Crystal & Symmetry & System & Method & Remark & Result \\
\hline
Ru & P63/mmc & free-standing 0.7 nm thick (10-10) film, 6 atomic layers, both faces Ru-terminated and cut 0.78 Å above the next layer, with 8.7 F atoms/nm² adsorbed in an ordered layer on the top face, 300 K, current along [0001] & r²SCAN & not checked against measurements; magnetic here, unlike the bulk, perhaps spuriously; functionals differ widely on its moments & ballistic conductance per unit width G/W 7.86 G₀/nm; Sharvin conductance per unit cross section G$_{Sh}$/A 0.866 ×10¹⁵ S/m²; ratio of ballistic conductance per cross-sectional area to that of the bulk 0.515; fraction of bulk conductivity at the same constant scattering time 0.238; majority-spin fraction of the ballistic conductance 53 %; ballistic conductance ratio G/G$_{clean}$ (same crystallographic direction) 0.764 \\
hexagonal Co & No. 194 & freestanding 0.99-nm-thick (0001)-oriented thin film, at 300 K, for charge transport in the [11-20] direction in a slab of 5 atomic planes & r²SCAN on rescaled PBEsol geometries & not checked against measurements; a lower magnetic state may have been missed & ballistic conductance per unit width at E − E$_F$ = -0.2 eV 13.7 G₀/nm; ballistic conductance per unit width at E − E$_F$ = -0.1 eV 15.0 G₀/nm; ballistic conductance per unit width at E − E$_F$ = +0.1 eV 15.2 G₀/nm; ballistic conductance per unit width at E − E$_F$ = +0.2 eV 14.8 G₀/nm \\
cubic Co1 Si1 & No. 198 & freestanding 1.1-nm-thick (100)-oriented thin film, slab of 20 atomic layers ending in Co/Si on each side, both truncated 0.87 Å above the next Co/Si plane, 300 K, current flow along the in-plane <100> axis of lower conductance & r²SCAN & not checked against measurements; magnetic here, unlike the bulk, perhaps spuriously; functionals differ widely on its moments & ballistic conductance per unit width at E − E$_F$ = -0.2 eV 4.18 G₀/nm; ballistic conductance per unit width at E − E$_F$ = -0.1 eV 2.81 G₀/nm; ballistic conductance per unit width at E − E$_F$ = +0.1 eV 2.62 G₀/nm; ballistic conductance per unit width at E − E$_F$ = +0.2 eV 2.71 G₀/nm \\
cubic Ru1 Si1 & No. 221 & freestanding 1.09-nm-thick (111)-oriented thin film, 13 atomic layers thick, Si-terminated top and bottom, current in the [10-1] direction at 300 K & r²SCAN & not checked against measurements & ballistic conductance per unit width G/W 7.58 G₀/nm; Sharvin conductance per unit cross section G$_{Sh}$/A 0.537 ×10¹⁵ S/m²; ratio of ballistic conductance per cross-sectional area to that of the bulk 1.25; fraction of bulk conductivity at the same constant scattering time 0.959 \\
tetragonal Al2 Cu1 & No. 140 & freestanding 2.9-nm-thick (100)-oriented thin film, 29 atomic planes, both surfaces truncated at the Al plane 1.09 Å above the next Al plane, current in the [010] direction at 300 K & RPBE on rescaled r²SCAN geometries & not checked against measurements & ballistic conductance per unit width at E − E$_F$ = -0.2 eV 28.4 G₀/nm; ballistic conductance per unit width at E − E$_F$ = -0.1 eV 29.1 G₀/nm; ballistic conductance per unit width at E − E$_F$ = +0.1 eV 27.5 G₀/nm; ballistic conductance per unit width at E − E$_F$ = +0.2 eV 28.2 G₀/nm \\
RuAl & Pm-3m & free-standing 1.04 nm thick (100) film, 7 atomic layers, both faces Al-terminated, with 5.6 Cl atoms/nm² adsorbed in an ordered layer on the top face, 300 K, current along [011] & RPBE on rescaled r²SCAN geometries & not checked against measurements & ballistic conductance per unit width G/W 10.5 G₀/nm; Sharvin conductance per unit cross section G$_{Sh}$/A 0.771 ×10¹⁵ S/m²; ratio of ballistic conductance per cross-sectional area to that of the bulk 0.581; fraction of bulk conductivity at the same constant scattering time 0.493; ballistic conductance ratio G/G$_{clean}$ (same crystallographic direction) 1.07 \\
WC & P-6m2 & free-standing 2.98 nm thick (0001) film, 21 atomic layers, both faces W-terminated, 300 K, current along [11-20] & r²SCAN & not checked against measurements & ballistic conductance per unit width at E − E$_F$ = -0.2 eV 14.9 G₀/nm; ballistic conductance per unit width at E − E$_F$ = -0.1 eV 13.5 G₀/nm; ballistic conductance per unit width at E − E$_F$ = +0.1 eV 9.78 G₀/nm; ballistic conductance per unit width at E − E$_F$ = +0.2 eV 8.88 G₀/nm \\
Nb & Im-3m & free-standing 0.7 nm thick (110) film, 3 atomic layers, 300 K, current along [001] & PBEsol + non-self-consistent spin-orbit coupling on rescaled r²SCAN geometries & not checked against measurements & ballistic conductance per unit width at E − E$_F$ = -0.2 eV 16.3 G₀/nm; ballistic conductance per unit width at E − E$_F$ = -0.1 eV 16.6 G₀/nm; ballistic conductance per unit width at E − E$_F$ = +0.1 eV 15.1 G₀/nm; ballistic conductance per unit width at E − E$_F$ = +0.2 eV 14.8 G₀/nm \\
cubic Cu & No. 225 & freestanding 0.76-nm-thick (110)-oriented thin film, thickness: 6 atomic layers, top-side adsorbate: ordered Cl at 5.5 atoms/nm², temperature: 300 K, transport direction: [001] & RPBE on rescaled r²SCAN geometries & not checked against measurements & ballistic conductance per unit width G/W 8.00 G₀/nm; Sharvin conductance per unit cross section G$_{Sh}$/A 0.796 ×10¹⁵ S/m²; ratio of ballistic conductance per cross-sectional area to that of the bulk 0.757; fraction of bulk conductivity at the same constant scattering time 0.578; ballistic conductance ratio G/G$_{clean}$ (same crystallographic direction) 0.813 \\
Ir & Fm-3m & free-standing 0.39 nm thick (100) film, 2 atomic layers, 300 K, current along [001] & RPBE on rescaled r²SCAN geometries & not checked against measurements; the relaxation wasn't fully converged; functionals differ widely on its moments & ballistic conductance per unit width G/W 11.3 G₀/nm; Sharvin conductance per unit cross section G$_{Sh}$/A 2.24 ×10¹⁵ S/m²; ratio of ballistic conductance per cross-sectional area to that of the bulk 1.12; fraction of bulk conductivity at the same constant scattering time 0.725; majority-spin fraction of the ballistic conductance 45 % \\
hexagonal Os & No. 194 & freestanding 0.41-nm-thick (11-20)-oriented thin film, at 300 K, for charge transport in the [0001] direction in a slab of 3 atomic planes & PBEsol + non-self-consistent spin-orbit coupling on rescaled r²SCAN geometries & not checked against measurements; functionals differ widely on its moments & ballistic conductance per unit width G/W 7.24 G₀/nm; Sharvin conductance per unit cross section G$_{Sh}$/A 1.37 ×10¹⁵ S/m²; ratio of ballistic conductance per cross-sectional area to that of the bulk 0.982; fraction of bulk conductivity at the same constant scattering time 0.382 \\
W & Im-3m & free-standing 0.9 nm thick (110) film, 4 atomic layers, 300 K, current along [1-1-1] & r²SCAN & not checked against measurements & ballistic conductance per unit width G/W 14.8 G₀/nm; Sharvin conductance per unit cross section G$_{Sh}$/A 1.28 ×10¹⁵ S/m²; ratio of ballistic conductance per cross-sectional area to that of the bulk 1.53; fraction of bulk conductivity at the same constant scattering time 1.21 \\
Ag & Fm-3m & free-standing 1.9 nm thick (111) film, 8 atomic layers, 300 K, current along [1-21] & PBEsol on rescaled r²SCAN geometries & not checked against measurements & ballistic conductance per unit width at E − E$_F$ = -0.2 eV 20.2 G₀/nm; ballistic conductance per unit width at E − E$_F$ = -0.1 eV 20.5 G₀/nm; ballistic conductance per unit width at E − E$_F$ = +0.1 eV 21.1 G₀/nm; ballistic conductance per unit width at E − E$_F$ = +0.2 eV 21.3 G₀/nm \\
cubic Ta & No. 229 & freestanding 1.15-nm-thick (111)-oriented thin film, at 300 K, for charge transport in the [1-21] direction in a slab of 12 atomic planes & RPBE on rescaled r²SCAN geometries & not checked against measurements; functionals differ widely on its moments & ballistic conductance per unit width at E − E$_F$ = -0.2 eV 10.8 G₀/nm; ballistic conductance per unit width at E − E$_F$ = -0.1 eV 9.17 G₀/nm; ballistic conductance per unit width at E − E$_F$ = +0.1 eV 7.55 G₀/nm; ballistic conductance per unit width at E − E$_F$ = +0.2 eV 7.29 G₀/nm \\
cubic Co1 Si2 & No. 225 & freestanding 3.07-nm-thick (111)-oriented thin film, atomic layers: 30, termination: Si on Co (both surfaces), as-cut outer layer spacing: 0.77 Å, adsorbate: O (ordered, top surface), coverage: 8.2 atoms/nm², temperature: 300 K, current direction: [10-1] & PBEsol on rescaled r²SCAN geometries & not checked against measurements & ballistic conductance per unit width G/W 29.5 G₀/nm; Sharvin conductance per unit cross section G$_{Sh}$/A 0.746 ×10¹⁵ S/m²; ratio of ballistic conductance per cross-sectional area to that of the bulk 0.928; fraction of bulk conductivity at the same constant scattering time 0.723; ballistic conductance ratio G/G$_{clean}$ (same crystallographic direction) 0.986 \\
MoP & P-6m2 & free-standing 1.43 nm thick (0001) film, 9 atomic layers, both faces Mo-terminated, 300 K, current along [1-100] & RPBE on rescaled r²SCAN geometries & not checked against measurements & ballistic conductance per unit width at E − E$_F$ = -0.2 eV 13.8 G₀/nm; ballistic conductance per unit width at E − E$_F$ = -0.1 eV 12.3 G₀/nm; ballistic conductance per unit width at E − E$_F$ = +0.1 eV 10.2 G₀/nm; ballistic conductance per unit width at E − E$_F$ = +0.2 eV 10.9 G₀/nm \\
cubic Al1 Ni1 & No. 221 & freestanding 1.29-nm-thick (100)-oriented thin film, 9 atomic layers thick, Al-terminated top and bottom, top side covered with 6.1 ordered N adatoms per nm², current in the [011] direction at 300 K & r²SCAN & not checked against measurements & ballistic conductance per unit width G/W 14.5 G₀/nm; Sharvin conductance per unit cross section G$_{Sh}$/A 0.874 ×10¹⁵ S/m²; ratio of ballistic conductance per cross-sectional area to that of the bulk 0.850; fraction of bulk conductivity at the same constant scattering time 0.728; ballistic conductance ratio G/G$_{clean}$ (same crystallographic direction) 0.924 \\
cubic Mo & No. 229 & freestanding 0.67-nm-thick (110)-oriented thin film, at 300 K, for charge transport in the [1-1-1] direction in a slab of 3 atomic planes & RPBE on rescaled r²SCAN geometries & not checked against measurements & ballistic conductance per unit width G/W 13.7 G₀/nm; Sharvin conductance per unit cross section G$_{Sh}$/A 1.57 ×10¹⁵ S/m²; ratio of ballistic conductance per cross-sectional area to that of the bulk 1.29; fraction of bulk conductivity at the same constant scattering time 1.05 \\
tetragonal Mo2 N1 & No. 141 & freestanding 0.64-nm-thick (100)-oriented thin film, at 300 K, for charge transport in the [010] direction in a slab of 3 atomic planes & r²SCAN & not checked against measurements & ballistic conductance per unit width G/W 5.79 G₀/nm; Sharvin conductance per unit cross section G$_{Sh}$/A 0.702 ×10¹⁵ S/m²; ratio of ballistic conductance per cross-sectional area to that of the bulk 0.762; fraction of bulk conductivity at the same constant scattering time 0.790 \\
cubic Al & No. 225 & freestanding 0.4-nm-thick (100)-oriented thin film, at 300 K, for charge transport in the [011] direction in a slab of 2 atomic planes & r²SCAN & not checked against measurements & ballistic conductance per unit width at E − E$_F$ = -0.2 eV 8.56 G₀/nm; ballistic conductance per unit width at E − E$_F$ = -0.1 eV 8.59 G₀/nm; ballistic conductance per unit width at E − E$_F$ = +0.1 eV 8.66 G₀/nm; ballistic conductance per unit width at E − E$_F$ = +0.2 eV 8.67 G₀/nm \\
tetragonal Mo1 Si2 & No. 139 & freestanding 2.96-nm-thick (101)-oriented thin film, atomic layers: 30, termination: Si on Mo (both faces), unrelaxed first interlayer spacing: 0.99 Å, temperature: 300 K, current direction: [1-1-1] & PBEsol on rescaled r²SCAN geometries & not checked against measurements & ballistic conductance per unit width at E − E$_F$ = -0.2 eV 7.98 G₀/nm; ballistic conductance per unit width at E − E$_F$ = -0.1 eV 8.16 G₀/nm; ballistic conductance per unit width at E − E$_F$ = +0.1 eV 7.99 G₀/nm; ballistic conductance per unit width at E − E$_F$ = +0.2 eV 6.82 G₀/nm \\
RhAl & Pm-3m & free-standing 0.63 nm thick (110) film, 3 atomic layers, with 8 O atoms/nm² adsorbed in an ordered layer on the top face, 300 K, current along [001] & r²SCAN & not checked against measurements & ballistic conductance per unit width at E − E$_F$ = -0.2 eV 5.73 G₀/nm; ballistic conductance per unit width at E − E$_F$ = -0.1 eV 5.58 G₀/nm; ballistic conductance per unit width at E − E$_F$ = +0.1 eV 5.52 G₀/nm; ballistic conductance per unit width at E − E$_F$ = +0.2 eV 5.97 G₀/nm \\
cubic Rh & No. 225 & freestanding 0.95-nm-thick (100)-oriented thin film, at 300 K, for charge transport in the [011] direction in a slab of 5 atomic planes & r²SCAN & not checked against measurements & ballistic conductance per unit width G/W 21.5 G₀/nm; Sharvin conductance per unit cross section G$_{Sh}$/A 1.75 ×10¹⁵ S/m²; ratio of ballistic conductance per cross-sectional area to that of the bulk 0.756; fraction of bulk conductivity at the same constant scattering time 0.585 \\
hexagonal N1 Ta1 & No. 187 & freestanding 1.76-nm-thick (11-20)-oriented thin film, at 300 K, for charge transport in the [1-100] direction in a slab of 12 atomic planes & PBEsol on rescaled r²SCAN geometries & not checked against measurements & ballistic conductance per unit width G/W 3.41 G₀/nm; Sharvin conductance per unit cross section G$_{Sh}$/A 0.151 ×10¹⁵ S/m²; ratio of ballistic conductance per cross-sectional area to that of the bulk 3.25; fraction of bulk conductivity at the same constant scattering time 1.85; majority-spin fraction of the ballistic conductance 66 % \\